Computed values

Y3Co4Al4 [I-43m] by r2SCAN => NN Co–Al separation 2.30 Å, NN Y–Al separation 3.00 Å
NbVSe5 [P21/m] by r²SCAN+rVV10 => smallest selenium–selenium separation d_min 2.35 Å, NN V–Se separation 2.43 Å, NN Nb–Se separation 2.64 Å
monoclinic Ca2P2O7 [No. 14] by r2SCAN => NN P–O separation 1.51 Å, NN Ca–O separation 2.25 Å
tetragonal Sr2CuCrO3S [No. 129] by r2SCAN => NN Cr–O separation 1.88 Å, NN Cu–S separation 2.40 Å, NN Sr–O separation 2.45 Å
Ba2OSe [P4/nmm] by r²SCAN+rVV10 => NN Ba–O separation 2.42 Å, NN Ba–Se separation 3.44 Å
PdCuZnAl [F-43m] by r2SCAN => NN Cu–Zn separation 2.59 Å, NN Pd–Al separation 2.59 Å, NN Pd–Zn separation 2.59 Å
hexagonal intermetallic Ba2In6Sn3 [No. 189] by r2SCAN => NN In–Sn separation 2.98 Å, NN Ba–Sn separation 3.70 Å
Zr2IrSi [P21/m] by r2SCAN => NN Ir–Si separation 2.52 Å, NN Zr–Ir separation 2.75 Å
TlBiHgTe3 [Cmcm] by r²SCAN+rVV10 => NN Hg–Te separation 2.81 Å, NN Bi–Te separation 3.16 Å, NN Tl–Te separation 3.44 Å
monoclinic thallium calcium protactinium telluride Tl2CaPaTe4 [No. 10] by r²SCAN+rVV10 => NN Pa–Te separation 3.05 Å, NN Ca–Te separation 3.16 Å, NN Tl–Te separation 3.39 Å
Y2WO4(TeO3)2 [C2/c] by r2SCAN => NN W–O separation 1.80 Å, NN Te–O separation 1.89 Å, NN Y–O separation 2.29 Å
tetragonal BaPt2GeSi [No. 129] by r2SCAN => NN Pt–Si separation 2.52 Å, NN Pt–Ge separation 2.61 Å, NN Ba–Ge separation 3.34 Å